## Tl3Er2YS6 in C2/m
r2SCAN+rVV10 results
volume: 25 Å³/atom

## monoclinic Li2PaTi2S6 in C2/m
r²SCAN results
volume: 19 Å³/atom

## tetragonal LaNi9Zn2 in P4/mbm
r²SCAN results
volume: 13 Å³/atom

## hexagonal Hf3SnN2 in P63/mmc
r²SCAN results
volume: 15 Å³/atom